r2SCAN+rVV10 gives SrCaCdBr6 in P-31c a hole mass (in the ab plane) of 16 m_e and a hole mass (along c) of 1.4 m_e. r2SCAN+rVV10 gives Ba₂GeTe₂Se₂ in #11 a hole mass (along b) of 0.27 m_e, a hole mass (normal to the ab plane) of 1.2 m_e and a hole mass (along a) of 1.3 m_e. r2SCAN+rVV10 predicts that NaTlTcCl₆ in #163 has a hole mass (in the ab plane) of 3.0 m_e and a hole mass (along c) of 1.4 m_e. r2SCAN+rVV10 predicts that Ag₂PdBr₈ in #12 has a hole mass (at 8° from a) of 2.2 m_e, a hole mass (along b) of 2.4 m_e and a hole mass (at 8° from the normal to the ab plane) of 6.8 m_e. r²SCAN predicts that AgCu2PS4 in I-42m has a hole mass (in the ab plane) of 1.1 m_e and a hole mass (along c) of 0.94 m_e. r2SCAN+U gives PbInMoF6 in P-31c a hole mass (in the ab plane) of 6.4 m_e and a hole mass (along c) of 3.5 m_e. r²SCAN predicts that AlSnIrO₆ in #163 has a hole mass (in the ab plane) of 1.9 m_e. r2SCAN+rVV10 gives Cd(NH3)2Cl2 in C2/m a hole mass (at 14° from [101]) of 1.6 m_e, a hole mass (along b) of 1.8 m_e and a hole mass (at 25° from [10−1]) of 3.3 m_e.